Computed values

CdAl2SiN4 in No. 31 / DFT-HSE06 / theoretical energy band gap 3.8 eV
Au2AsP2(010) slab in No. 12 / DFT-r2SCAN / WF 5.2 eV
VRu2 in No. 62 / DFT-r2SCAN / bulk elastic modulus 285 GPa
Y3RhC4 in C2/m / r2SCAN+rVV10 / magnetic moment per atom 0.0 μB/atom
Ag2O in Ibam / DFT-HSE06 / theoretical smallest direct gap 1.23 eV / theoretical energy gap including spin-orbit interaction 0.91 eV [lab value: Ag2O (Pn-3m): band gap 1.46 eV (p-type), band gap 1.2 eV (approximate value)]
Sc2CF2 in No. 164 / G0W0 from r2SCAN / theoretical G0W0+SOC direct band gap 2.56 eV / smallest vertical gap minus band gap by single-shot GW including spin-orbit effects 0.41 eV
Ca5Cd3O8 in No. 166 / r2SCAN+rVV10 / volume 13 Å³ per atom
CdSe2O5 in No. 15 / r2SCAN+rVV10 / magnetic moment per atom 0.0 μB/atom
Nb3AlC2 in No. 194, neutral C monovacancy (V(C)), under carbon-rich conditions / DFT-r2SCAN / defect formation energy 1.5 eV
Na2Ni3Ge4 in No. 164 / r2SCAN+rVV10 / mass density 5.18 g/cm3 / cohesive energy 3.79 eV per atom / N(EF) 0.472 per eV per atom
Ta5SeS2 in No. 99 / r2SCAN+D4 / volume 18 Å³ per atom
Ba2PtH4 in No. 62 / r2SCAN+rVV10 / modulus of rigidity 23 GPa / Young's modulus E 58 GPa